Calculated properties

compound; case; theory; remark; thermodynamic charge-state transition energy (+3/+1) measured from the valence band top of amorphous La2O3 [eV]
defect complex of an oxygen vacancy and an added hydrogen atom near the a-La2O3/a-SiO2 heterointerface; a-SiO2 side of interface 1, d = 1.6 Å; HSE06 hybrid DFT; "one site in one model; the passivant doesn't stay bonded at the defect; the defect moves or rebonds away from this site; an unsure charge correction; its depth differs with its charge; this method missed its lab check"; 2.64